First-principles data

Pb6S2Se3Te in Pm, Ge substituting for Pb (site 5 of 6), 1 in 12 by M06-SX -> theoretical maximum gap around the Fermi energy 1.084 eV, theoretical electronic gap between occupied and empty levels 1.084 eV